First-principles data

Crystal	Symmetry	Method	Calculated band gap [eV]
MnGe4Te5	Pmn2_1, No. 31	r²SCAN	0.46